Formula, Case, Theory, Remark, Initial-state ΔBE(Ga 1s) vs. the Ga mean in the defect-free film [eV], Defect-induced initial-state shift in the Ga 1s binding energy of the same atom [eV]
InGaZnO4 in the amorphous state, "Ga atom (bonded to 5 O; 2.46 Å from the defect) at interstitial H (charge -1; as a hydroxyl; nearest metals Zn at 2.4 Å, Ga at 2.5 Å, Ga at 2.7 Å, Zn at 2.9 Å and Zn at 2.9 Å)", r²SCAN, "not checked against measurements; a learned potential made the glass; it may ionize in a larger cell; metals trap two of the electrons, and in HSE06 such forms are almost never as stable as charge +1; without the cell's charged background, about 0.2 eV higher per unit of positive charge; with the core hole its sign may differ", -0.05, -0.16